Calculated properties

Ti3MoSi3Ge (Pmm2), +0.8% biaxial strain in the (100) plane
functional: PBEsol
density of states within about 0.2 eV of the Fermi energy: 0.598 states/eV per atom
elastic strain energy: 0.930 meV/atom
half-trace of the in-plane stress tensor (compression negative): 1.583 GPa

Hg2PF (R3m), pressurized to 4.5 GPa
functional: PBEsol
density of states within about 0.2 eV of the Fermi energy: 0.161 states/eV per atom

MgCd2HgSe4 (Pmm2), +3% uniaxial strain along [010], other dimensions held
functional: PBE
calculated band gap Eg: 0.4 eV

K3ClI2 (P-3m1), under biaxial strain of +2.4% in the (11-20) plane, other dimensions fixed
functional: r2SCAN
total (electronic + ionic) dielectric constant: 6

TaTiN (P4/nmm), +1% biaxial strain in the (100) plane
functional: PET-OMat-S (machine-learned potential)
mean atomic volume: 13 A^3/atom

Ga-I, [010] axis strained uniaxially by +1.6%
functional: MACE-MPA-0 (machine-learned potential)
elastic strain energy: 0.762 meV/atom
σ (uniaxial, tension positive): 0.781 GPa

TiB12C2 (R-3m)
functional: optB86b-vdW
remark: doubtful: the average over energy may be far from the value at the Fermi level itself, and can even change the other way
density of states within about 0.4 eV of the Fermi energy: 0.267 states/eV per atom

mercury gallium sulfide HgGa2S4 (Ama2)
functional: PBE
hole effective mass (harmonic mean over directions): 0.466 m_e

LiPb2O6I (Fm-3m)
functional: PBEsol
electron band mass: 0.86 m_e

ZnSn2GeO4 (Cm)
functional: rev-vdW-DF2
mean bond length between the Zn site and its 4 nearest neighbours: 2.150 Å

CsKTeCl6 (F-43m), ε_biax = +4.5% in the (111) plane
functional: vdW-DF-C09
mean atomic volume: 30 A^3/atom

indium gallium aluminum nitride In2Ga3AlN6 (Cm)
functional: PET-OMat-S (machine-learned potential)
E_f: -0.4 eV/atom

copper silver iodide Cu3AgI4 (P-43m)
functional: LDA
E_f: -0.3 eV/atom

Sc2SeTe2 (R-3m)
functional: LDA
E_f: -1.4 eV/atom

Pb3ZrTi2O9 (Cmm2)
functional: PET-OMAD-S (machine-learned potential)
remark: doubtful: it relaxed to a cell whose proportions differ from the given one's by over 8%; without LO-TO splitting
highest optical phonon frequency at Γ: 730 1/cm

silver lutetium germanide AgLu2Ge2 (P4/mbm)
functional: PET-OMat-S (machine-learned potential)
lowest Γ-point phonon frequency excluding acoustic modes (imaginary reported as negative): 32.53 1/cm